Simulation summary

HSE06 ΔSCF on r2SCAN+rVV10 geometries run on hydroxylated (-111) face of monoclinic-phase HfO2 bearing 2.3 terminal and 2.3 bridging OH groups per square nanometer, Sn atom (bonded to 4 Cl, and to O of the surface) of intact adsorbed SnCl4, adsorbed at a surface density of 0.76 × 10¹⁴ per cm² (remark: not checked against measurements; a bond of the surface opens) finished: core-level Sn 3d5/2 binding-energy shift (relative to Sn bonded to 4 Cl in gaseous SnCl4) = -1.93 eV
transition-state theory on rev-vdW-DF2//r2SCAN+rVV10 run on amorphous SiO2 with 4.1 OH per nm², reaction O-H* + SiMe(NMe2)3 → O-SiMe(NMe2)2* + HNMe2 (first ligand exchange), 1.45 nm² cell (remark: r2SCAN+rVV10 missed its lab check on barriers; one patch of a glass that a learned potential made) finished: log10 of the rate constant of crossing the barrier in s⁻¹ (from the adsorbed state, 100 °C) = 1.1, log10 of the rate constant of crossing the barrier in s⁻¹ (from the adsorbed state, 200 °C) = 3.6, log10 of the rate constant of crossing the barrier in s⁻¹ (from the adsorbed state, 300 °C) = 5.2, log10 of the rate constant of crossing the barrier in s⁻¹ (from the adsorbed state, 400 °C) = 6.4